DFT results

m-ZrO₂, palladium at the zirconium position, charge +1, spin 1/2, about C1 symmetry, nucleus: Zr with 7 O at 2.05 to 2.36 Å, 2.36 Å from the atom with the most spin; r²SCAN on HSE06 geometries (remark: hardly checked against measurements for such a metal; a lower, rearranged state exists; the isotropic part is numerically unsure by about 3 MHz; the isotropic part lacks core polarization; in a test radical the isotropic part was over 25% off the all-electron value); ⁹¹Zr isotropic hyperfine coupling constant: 7.01 MHz